DFT results

formula & space group & theory & result \\
\hline
monoclinic K₂Sr₃I₈ & #12 & r2SCAN+rVV10 & avg. Bader vol. (K) 23.3 Å3; avg. Bader vol. (Sr) 20.4 Å3; avg. Bader vol. (I) 58.8 Å3 \\
orthorhombic FeV₂Se₅ & #63 & r2SCAN+rVV10 & avg. Bader vol. (Fe) 11.7 Å3; avg. Bader vol. (V) 9.9 Å3; avg. Bader vol. (Se) 27.4 Å3 \\